Simulation summary

InGaAl2N4(1 0 0) slab (I-4, tetragonal), 11.3 Å film by r²SCAN => ionization potential 5.04 eV
NaLi2Sc3N3Cl3(0 1 0) slab (Cm, monoclinic), 5.0 Å film by HSEsol => ionization potential 5.52 eV
titanium disulfide (TiS2) (P6_3/mmc, hexagonal), two-dimensional crystal, 3 layers by rVV10 => ionization potential 6.37 eV
w-BN (P63mc), (11-20) surface, 8.9 Å film by HSE06@PBE => ionization potential 7.53 eV
In2GaP3(1 0 0) slab (Imm2, orthorhombic), 4.0 Å film by PBEsol => ionization potential 5.43 eV
HfTiO4 (Pc), (010) surface, 15.8 Å film by LAK => ionization potential 8.36 eV
α-germanium telluride(11-20) slab (R3m, rhombohedral), 6.2 Å film by HSE06@PBE => ionization potential 4.92 eV
GaAlP2(11-20) slab (P3m1, trigonal), 7.7 Å film by HSE06@PBE => ionization potential 6.15 eV
Hf2S2SeTe (Pm), sheet, 2 layers by r²SCAN => ionization potential 5.19 eV
antimony sulfide (Sb2S3), two-dimensional crystal by PBE => ionization potential 5.48 eV
ilmenite-type magnesium metastannate(0001) slab (R-3, rhombohedral), 14.1 Å film by revPBE+D3(BJ) => ionization potential 6.28 eV
SiSSe, two-dimensional crystal by PBE (remark: doubtful) => ionization potential 5.83 eV
hexagonal InGaO3 (P63/mmc), (10-10) surface, 11.5 Å film by PBEsol => ionization potential 6.04 eV
K2HCl(11-20) slab (R-3m, rhombohedral), 4.3 Å film by PBE => ionization potential 4.10 eV
Sn2GeSTe2(11-20) slab (P3m1, trigonal), 8.4 Å film by PBE => ionization potential 4.55 eV
cryolite-type Na3ScCl6(0 1 0) slab, 7.2 Å film by RPBE => ionization potential 6.63 eV